Simulation summary

| Formula | Space group | Theory | Result |
|---|---|---|---|
| Ba2PdAu7 | P-4m2 | r²SCAN | absorptive part ε_2 of the interband dielectric function averaged from 800 to 2500 nm 34 |
| Ba2 Sn7 Zn1 | No. 115 | r²SCAN | Ba 5d partial density of states at the Fermi level per eV per Ba atom 0.33; Zn 3d partial density of states at the Fermi level per eV per Zn atom 0.004; Sn 5s partial density of states at the Fermi level per eV per Sn atom 0.079; Sn 5p partial density of states at the Fermi level per eV per Sn atom 0.30 |
| Ag5 Ba1 Ga7 | No. 44 | r²SCAN | ΔH_f -0.1 eV per atom |
| Ni6 Ti1 V1 | No. 187 | r²SCAN | Fermi-level density of states 0.48 per eV per atom |
| Cu2 La3 Rh7 | No. 166 | r²SCAN | shear modulus G 42.6 GPa; Young's modulus 117 GPa; Poisson's ratio (μ) 0.37; ρ 9.93 g/cc; bulk modulus 151 GPa; A^U 1.2 |
| Pt2 Sn2 Sr1 | No. 12 | r²SCAN | Pt 5d electron count per atom (filled states) 9.2; barycentre of the filled part of the Pt 5d band referenced to the Fermi energy -3.31 eV; Sn 5s electron count per atom (filled states) 1.5; barycentre of the filled part of the Sn 5s band referenced to the Fermi energy -7.68 eV; Sn 5p electron count per atom (filled states) 2.9; barycentre of the filled part of the Sn 5p band referenced to the Fermi energy -3.28 eV |
| MnIrGe | P-62m | r²SCAN + spin-orbit coupling | magnetocrystalline anisotropy coefficient -7.01 MJ/m³; MAE -1.9 meV per magnetic atom |
| Ce1 Cu9 Mg2 | No. 194 | r²SCAN | total magnetic moment per atom 0.0 μB/atom |
| Al2 Au1 Ca1 Zn1 | No. 107 | r²SCAN | Ca 3d partial density of states at the Fermi level per eV per Ca atom 0.40; Au 5d partial density of states at the Fermi level per eV per Au atom 0.083; Zn 3d partial density of states at the Fermi level per eV per Zn atom 0.012; Al 3p partial density of states at the Fermi level per eV per Al atom 0.43 |
| Au6 Ba2 Pd1 Pt1 | No. 12 | r²SCAN | real part of the dielectric constant at a wavelength of 633 nm 3.3; imaginary dielectric function ε_2(633 nm) 18 |
| Bi1 Se6 Y3 | No. 36 | r²SCAN+rVV10 | volume 27 Å^3/atom |
| Ba2 In15 Sn2 | No. 166 | r²SCAN | resistivity–mean free path product along the worst axis 22.8 ×10⁻¹⁶ Ω m² |
| Cl3 In1 Sn1 | No. 148 | r²SCAN+rVV10 | energy above hull (E_hull) 60 meV/atom; cohesion energy 3.12 eV per atom; ρ 3.73 g/cc; heat of formation with spin-orbit effects included -1.100 eV per atom |
| Mn3 O6 W1 | No. 148 | r²SCAN+U | shear modulus G 49.5 GPa; Young's modulus 133 GPa; Poisson's ratio (μ) 0.34; ρ 6.18 g/cc; bulk modulus 136 GPa; A^U 0.51 |
| Co1 K1 Rh1 Se3 | No. 11 | r²SCAN | Co–Se nearest-neighbor distance 2.36 Å; Rh–Se nearest-neighbor distance 2.47 Å; K–Se nearest-neighbor distance 3.30 Å |
| Mn1 Nb3 | No. 225 | r²SCAN | abs. cross section per particle volume (small sphere in water, 400–700 nm) 12 μm²/μm³; abs. cross section per particle volume (small sphere in water, 700–1350 nm) 2.9 μm²/μm³ |
| Cl9 Cr2 K3 Li1 | No. 164 | r²SCAN+U | volume 24 Å^3/atom |
| NiPdTe3 | Pm | r²SCAN | interband contribution to ε_2 at 0.5 eV 71; interband contribution to ε_2 at 0.75 eV 71; interband contribution to ε_2 at 1 eV 43; interband contribution to ε_2 at 1.25 eV 40; interband contribution to ε_2 at 1.5 eV 34; interband contribution to ε_2 at 2 eV 19 |
| alpha-GdB3O6 | - | r²SCAN | EFG V_zz (Gd) -12.4 ×10²¹ V/m²; Gd quadrupolar asymmetry parameter η_Q 0.24; absolute value of the nuclear quadrupole coupling constant of gadolinium 380 MHz; highest pure quadrupole resonance frequency of gadolinium 192 MHz |
| Ca1 Ge1 Ir1 O6 | No. 163 | r²SCAN shifted to the HSE06 gap | calculated energy difference ΔE (absorption onset minus band gap) 0.18 eV; direct absorption onset at α = 10 μm⁻¹ 2.14 eV; absorption coefficient at 589 nm from direct transitions 5.5 per μm; photovoltaic efficiency limit of a 0.5 μm film from direct optical transitions 22.2 % |
| Ag1 Cl6 K1 Sc1 | No. 5 | r²SCAN+rVV10 shifted to the HSE06 gap | calculated energy difference ΔE (absorption onset minus band gap) 0.15 eV; direct absorption onset at α = 10 μm⁻¹ 2.46 eV; absorption coefficient at 589 nm from direct transitions 0.57 per μm; photovoltaic efficiency limit of a 0.5 μm film from direct optical transitions 16.4 % |
| Sr5Bi2Sb2 | Cmce | r²SCAN+rVV10 shifted to the HSE06 gap | long-wavelength refractive index 3.23; high-frequency dielectric constant ε_∞ 10.5; n at 589 nm 3.84; Δn(λ → ∞) 0.089; Δn at 589 nm 0.192; direct absorption onset at α = 1 μm⁻¹ 0.77 eV |
| Ca1 La2 Nb1 O6 | No. 148 | r²SCAN | EFG V_zz (O) 1.38 ×10²¹ V/m²; O quadrupolar asymmetry parameter η_Q 0.82; absolute value of the nuclear quadrupole coupling constant of oxygen 0.856 MHz; highest pure quadrupole resonance frequency of oxygen 0.233 MHz |
| C15H10ClNO | No. 2 | r²SCAN+rVV10 | energy above hull (E_hull) 298 meV/atom; cohesion energy 5.30 eV per atom; ρ 1.52 g/cc |